ZrO2:Si (Pca2₁, Si on 6.25% of cation sites), (001) film, -1% biaxial strain, Zr30Si2O64 SQS cell, homogeneous polarization switching with polar and spacer layers interchanged
functional: PBEsol
remark: the same calculation in r2SCAN+rVV10 missed its lab check; real films switch at far lower fields
intrinsic coercive field from the maximum slope of the switching path, forward: 7.2 MV/cm
theoretical intrinsic coercivity from the steepest slope of the polarization-reversal path, backward: 7.9 MV/cm

reaction Al(acac)(CH3)* → Al(CH3)* + acac* on Rh(111), acac: acetylacetonate
functional: rev-vdW-DF2
Al-O separation at the saddle point for the dissociating bond: 2.81 Å
ν_imag of the transition state (magnitude, slab frozen): 85 cm-1
net Bader charge of the adsorbate at the transition state: 0.43 e
ZPE(TS) − ZPE(reactant state): -0.05 eV

gaseous AgCl(N2), name: chloro(dinitrogen)silver
functional: CCSD(T)//ωB97X-D3(BJ)
remark: not checked against measurements
vertical IE: 9.82 eV
adiabatic IP: 9.76 eV
adiabatic electron affinity EA_ad (anion fragments into a weakly bound complex): 1.07 eV
VDE of the anionic complex of weakly interacting fragments: 1.73 eV

an interstitial N2 molecule in amorphous In-Ga oxide (In:Ga = 2:1), at a site beside a void where it rests at charge 0 as an N2 molecule, with N bonded to no metal, and N bonded to no metal, Fermi level at the conduction band minimum, against N2 gas
functional: HSE06
remark: a learned potential made the glass; not checked against measurements; without dispersion; one site in one model
charged-state formation energy (q = 0): 2.46 eV

HO2⁻-mediated Si–H bond oxidation of the SiGe model cluster SiH2(GeH3)–H in aqueous solution, microsolvated by 3 additional H2O, c(etchant) = 1 mol/L, oxidation in multiple steps
functional: PBE0-D3(BJ)/SMD//B3LYP-D4
remark: this method missed its lab check; the change with temperature is unreliable
log10(k_Eyring/s⁻¹) per bond at 80 °C with 1 mol/L etchant: 1.3

amorphous In-Ga-Zn-O (In:Ga:Zn = 1:1:4), O atom (bonded to 1 In and 3 Zn; 2.86 Å from the defect) at interstitial H (charge -1; as H on metal; nearest metals Zn at 1.7 Å, Zn at 1.8 Å, Zn at 2.2 Å, Zn at 2.7 Å and Zn at 2.9 Å)
functional: r2SCAN
remark: not checked against measurements; a learned potential made the glass; usually not the lowest form at this charge; without the cell's charged background, about 0.2 eV higher per unit of positive charge; with the core hole its sign may differ
initial-state contribution to the O 1s binding energy shift from the average over O atoms in the defect-free film: -0.32 eV
O 1s binding energy shift without final-state effects, relative to the same atom in the absence of the defect: -0.12 eV

aqueous-phase deprotonation reaction [Ce(HSO4)(H2O)7]²⁺ → [Ce(SO4)(H2O)7]⁺ + H⁺, ligand, in any protonation state: sulfate
functional: ωB97M-V/SMD//B3LYP-D4 with no outer waters and a literature proton hydration energy
remark: this method missed its lab check; the method's mean absolute error on like measurements is 4.1 log units
−log Ka at 25 °C: -4.4
ΔrG⦵(25 °C): -25.1 kJ/mol

the gas-phase reaction BiH2(NCO) → BiH + HNCO
functional: PBE0-D3(BJ)
size of the imaginary frequency along the reaction coordinate at the transition state: 1330 cm-1
interatomic distance between bismuth and hydrogen in the transition state, for the bond that breaks: 1.908 Å
interatomic distance between bismuth and nitrogen in the transition state, for the bond that breaks: 2.332 Å
r‡(N···H), forming: 1.385 Å

wurtzite Zn0.67Mg0.33O with Ce on 4.17% of the cation sites and compensating vacancies on 4.17% of the cation sites, stress-free, one quasi-random Zn28Mg16Ce2O48 cell
functional: LDA
remark: not checked against measurements
√(C33^D/ρ): 5.45 km/s

clean W(110), Si atom (in SiH; bonded to H, and to 3 W of the surface; one of 2 alike) of reacted Si2H6 (split into 2 × SiH3 (on W)), coverage = 0.88/nm2
functional: r²SCAN ΔSCF on r²SCAN+rVV10 geometries
remark: its lab check passed, but had no case like this; other products may be lower
binding energy Eb of the silicon 2p3/2 level with respect to the Fermi energy after calibration to one experimental line: 99.77 eV

antipolar orthorhombic (Pbca) ZrO2 with Sr on 3.12% of the cation sites and compensating vacancies on 1.56% of the O sites, clamped to the polar phase's (111) plane at +1% biaxial strain, in its own lowest orientation, one quasi-random Zr31SrO63 cell
functional: r2SCAN
remark: not checked against measurements
min(apc, bpc, cpc): 5.090 Å
intermediate axis length of the pseudocubic unit cell: 5.142 Å
longest pseudocubic lattice parameter: 5.311 Å

initially bare Si(100), with buckled dimers (p(2×2)), after adsorbing 5.1 H per nm², 1.18 nm² cell
functional: r²SCAN+rVV10
remark: from a provisional projection
mean H-Si ICOHP for added H bonded to 1 Si: -6.10 eV
average covalent bond order ICOBI between H and Si for newly added H bonded to 1 Si: 0.94

gaseous Hf(NMe2)(OH)⁻, doublet, anion of: (dimethylamido)(hydroxo)hafnium
functional: ωB97X-D3(BJ)
distance between the hafnium and nitrogen atoms: 2.076 Å
distance between the hafnium and oxygen atoms: 1.988 Å
N–Hf–O angle: 127 degrees

P21/c Hf0.5Zr0.5O2 co-doped with 12.5% La on the cation sublattice and 6.25% F on the anion sublattice, stress-free, Hf14Zr14La4O60F4 SQS supercell, one configuration
functional: PBEsol
remark: not checked against measurements
min(apc, bpc, cpc): 5.224 Å
intermediate axis length of the pseudocubic unit cell: 5.229 Å
longest pseudocubic lattice parameter: 5.374 Å

the reaction Ru(CH3)F4* → RuF4* + CH3* on Al-terminated RuAl(100)
functional: rev-vdW-DF2
remark: further bonds break past the saddle
Ru-C separation at the saddle point for the dissociating bond: 2.61 Å
ν_imag of the transition state (magnitude, slab frozen): 491 cm-1
net Bader charge of the adsorbate at the transition state: -3.06 e
ZPE(TS) − ZPE(reactant state): -0.07 eV

Ta (Im-3m), jump of one solute Ga atom into a neighboring Ta vacancy, 2.86 Å jump with fractional vector 0.5, 0.5, 0.5
functional: RPBE + a wind-force scattering model
remark: the same calculation in r2SCAN missed its lab check; its sign is often wrong in transition metals
wind effective valence times resistivity, K, with the current parallel to the atomic jump (negative sign for a wind force along the electron flow): 85 micro-ohm cm

near-interface H_i at the GaN(0001)/Al2O3 interface, 1.3 Å into the GaN from interface 1, the Ga face, (0001), of GaN against Al2O3, bonded to 1 N at charge +1, bonded to 1 Ga at charge -1, Fermi level at the VBM of GaN, against H2 molecules
functional: r2SCAN
remark: one site in one model; its depth differs with its charge; not checked against measurements
ΔHf (q = -1): 3.59 eV

amorphous In-Ga-Zn-O (In:Ga:Zn = 2:1:3), O vacancy (charge +1; the missing O was bonded to 1 In and 2 Zn; nearest metals Zn at 1.5 Å, In at 2.0 Å, Zn at 2.6 Å, Zn at 3.3 Å and Zn at 3.4 Å)
functional: HSE06
remark: not checked against measurements; a learned potential made the glass; it may ionize in a larger cell
relative energy referenced to the average of the two adjacent charge states (if positive, not stable at any Fermi level): 0.79 eV

the reaction SiHI3* → SiI3* + H* on Si-terminated Mo3Si(110)
functional: harmonic transition-state theory on rev-vdW-DF2
remark: this method missed its lab check on barriers; it probably has a faster way to split; only an estimate, as no saddle converged
log10(kf/s⁻¹) at 200 °C: 4.3
log10(kf/s⁻¹) at 300 °C: 5.8
log10(kf/s⁻¹) at 400 °C: 6.9
base-10 logarithm of the per-site reverse rate constant in s⁻¹ at 300 °C and unit coverages: 4.7
reactive sticking coefficient at 300 °C (log10): 0.0

oxygen vacancy (V_O) in low-density amorphous InGaZnO4 (ρ = 4.75 g/cm³), independent structural model 2 with 168 atoms
functional: HSE06 + transition-state theory with r²SCAN prefactors
remark: a learned potential made the glass; not checked against measurements; the highest saddle's energy is only estimated
Arrhenius Ea of defect diffusivity D, charge +2, 100–400 °C: 1.76 eV
log10 of the frequency factor D0 for diffusion in cm²/s, charge +2, 100–400 °C: -0.8

an extra Zn atom in hydrogenated amorphous silicon carbide (SiC:H) with 42% H, Fermi level at mid-gap
functional: PBEsol on r²SCAN geometries
remark: not checked against measurements; the glass is a bond-switching model; no lower charge was tried
minimum-energy charge state q: 0.00 e

reaction Ta(NH3)Cp(CO)* → Ta(NH2)Cp(CO)* + H* on N-terminated ε-TaN(10-11)
functional: rev-vdW-DF2
remark: the barrier may be far too high, as the path may not begin at the reactant's lowest pose
N-H separation at the saddle point for the dissociating bond: 1.45 Å
ν_imag of the transition state (magnitude, slab frozen): 1264 cm-1
net Bader charge of the adsorbate at the transition state: -0.93 e
ZPE(TS) − ZPE(reactant state): -0.17 eV

free-standing 1T-PtSe2 monolayer with Ti at the Se site
functional: HSE06
remark: depends on the cell's size; the same atoms are lower as another defect; a hybrid suits the metal reservoir poorly; not checked against measurements
formation energy when neutral (from hcp Ti and solid Se): 0.63 eV

wurtzite Al0.75Sc0.25N carrying Ca on the cation sublattice at 4.17% site occupancy and O on the anion sublattice at 4.17% site occupancy, stress-free, Al34Sc12Ca2N46O2 SQS supercell, one configuration
functional: r2SCAN
remark: not checked against measurements
a lattice parameter: 3.250 Å
lattice constant c: 5.024 Å